Simulation summary

Crystal & Symmetry & Theory & Average interband dielectric loss factor ε″ over the 800–2500 nm band \\
\hline
Au4 Ba2 Ge1 Sb3 & P-4m2 & r2SCAN+rVV10 & 27 \\
La2 Mg1 Si2 & P4/mbm & r2SCAN meta-GGA & 15 \\